Computed values

Formula; Space group; System; Method; Remark; Result
(11-20) hexagonal ordered CrW0.5Mo0.5N2 surface; P-6m2, #187; 5.6 Å film; r2SCAN meta-GGA; doubtful; magnetic moment 0.75 μB/atom
orthorhombic Ca5Ga3; Fmmm, #69; point defect Ca_Ga (q = 0) (site 2 of 3), 32-atom cell; HSE12s; doubtful: the average over energy may be far from the value at the Fermi level itself, and can even change the other way; density of states within about 0.4 eV of the Fermi level 0.602 states/eV per atom